Calculated properties

We ran r2SCAN on a Ga atom (bonded to 4 O; 2.45 Å from the defect) at interstitial H (charge +1; as a hydroxyl; nearest metals Ga at 2.4 Å, Ga at 2.5 Å, In at 2.5 Å, In at 2.6 Å and Zn at 3.3 Å) in InGaZnO4 in the amorphous state (remark: not checked against measurements; a learned potential made the glass; without the cell's charged background, about 0.2 eV higher per unit of positive charge; with the core hole its sign may differ) and found that its Ga 1s XPS binding energy shift (initial-state approximation) referenced to the mean of all Ga sites in the defect-free film is 0.23 eV and its initial-state Ga 1s core-level binding energy shift relative to the same atom in the defect-free structure is 0.18 eV.